DFT results

aqueous cleavage of the P-O bond of [PH(O)(OH)-OPH(O)2]⁻ by water, 3 further explicit waters, in pure water, direct path with no adduct by PBE0-D3(BJ)/SMD//B3LYP-D4 (remark: this method missed its lab check) -> ΔG of the reactant complex vs. separated reactants (25 °C) -14.2 kJ/mol, Gibbs energy of the transition state relative to the separated reactants (P-O forms, P-O breaks and H transfer, 25 °C) 88.2 kJ/mol, ΔG of the product complex vs. separated reactants (25 °C) -40.0 kJ/mol
B-doped 4H-SiC (P6₃mc, 1.0×10²¹ cm⁻³, 2.08% of Si sites substituted), periodic array of neutral dopants, site beside 4 C (hexagonal), at the undoped r2SCAN lattice, site symmetry 3m, no spin-orbit coupling by HSE06 on r²SCAN geometries (remark: not checked against measurements; another form is close in energy, and other methods may prefer it) -> rigid-band E_V − E_F of the undoped host at the same hole density 0.169 eV, rigid-band density of states at the Fermi level of the undoped host at the same hole concentration 9e+21 per eV per cm³